Crystal, Symmetry, Case, Theory, Result
(112)-oriented CuZr2Si2 surface, "C2/m, monoclinic", -, r2SCAN, E_surf 1.91 J m⁻²
NbMgLaSrO6, "Pc, monoclinic", -, r2SCAN, density 5.75 g/cm^3; energy above the lowest-energy combination of other phases -8 meV atom⁻¹; cohesive energy of the solid 6.42 eV atom⁻¹
CaCu3Ga2, P6/mmm, (10-10) surface, r2SCAN, E_surf 1.15 J m⁻²
Pr4SiSe3, I4/mmm, -, r²SCAN+rVV10, shear modulus 44 GPa; Young's modulus E 111 GPa
Ga2Cu3Ba, "Cmcm, orthorhombic", -, r2SCAN, electron-phonon resistivity at 300 K along the direction of highest conductivity 36.66 μΩ·cm
(10-10)-oriented GaZnPa surface, "P6_3/mmc, hexagonal", -, r2SCAN, E_surf 1.53 J m⁻²
Sc2Si, "Cmcm, orthorhombic", -, r2SCAN, net spin moment 0.00 Bohr magnetons per atom
Ag3SiS4, "I-42m, tetragonal", -, r2SCAN, 300 K resistivity of 8-nm-wide square nanowires calculated with the r²SCAN functional 204.9 μΩ·cm
TmTa2Fe9, R-3m, -, "r²SCAN, from the optical spectrum", Drude plasma energy ħω_p 2.87 eV
Sc2CS, "P6_3/mmc, hexagonal", temperature: 300, Boltzmann equation in r²SCAN, average phonon linewidth-to-frequency ratio at 300 K from the Boltzmann transport equation with r2SCAN 1.13 %; ratio of coherence conductivity κ_c to total lattice thermal conductivity κ_L at 300 K (BTE with the r2SCAN functional) 1.34 %
(210)-oriented BiHgLi2 surface, "Fm-3m, cubic", -, r²SCAN+rVV10, E_surf 0.61 J m⁻²
AuYS2, "P6_3/mmc, hexagonal", -, r2SCAN, calculated bandgap 1.97 eV